Calculated properties

orthorhombic Al1 Cr1 S3 [Cmc21, No. 36], keeping the CrAlSe3 lattice by rVV10 → largest spin moment on one atom 2.912 μB
2H-WSe2 [P63/mmc, No. 194], under biaxial strain of +4.5% in the (0001) plane, other dimensions fixed by GW (G₀W₀@HSE06) → theoretical band gap 1.02 eV [expt.: WSe2 (P63/mmc): band gap 1.2 eV (n-type)]
MgCd2ZnS4 [Pm] by HSE06 → theoretical band gap 2.86 eV
wurtzite BeS, under 1.5 GPa by r2SCAN → volume 14.3 Å³ per atom
NaInI4 [I-4] by SCAN+rVV10 → formation energy -1.07 eV per atom
L12 MnNi3 [Pm-3m, No. 221] by WC → net magnetic moment 1.16 μB per atom [expt.: saturation moment per atom 1.02 μB (Cu3Au type (L1_2))]
tetragonal Ag1 Ni1 P1 [P4/nmm, No. 129] by PET-OMat-S (machine-learned potential) → volume 14.5 Å³ per atom
monoclinic C1 Ge3 Si6 [Cm, No. 8] by PBEsol → formation energy 0.20 eV per atom
monoclinic In1 Se1 [C2/m, No. 12], biaxially strained by -0.75% in the (100) plane by r2SCAN+D3(BJ) (remark: doubtful: it relaxed to a cell whose proportions differ from the given one's by over 8%) → volume 26.5 Å³ per atom
inverse spinel Mg2SnO4 [Imma, No. 74] by r2SCAN (remark: without LO-TO splitting) → highest zone-center phonon frequency 656 cm⁻¹
hexagonal Cu1 Ga1 N2 Ti4 [P-6m2, No. 187] by r2SCAN → formation energy -1.17 eV per atom
monoclinic Ba1 O3 S1 [P21/m, No. 11] by DD-r2SCANH → theoretical smallest direct gap 7.509 eV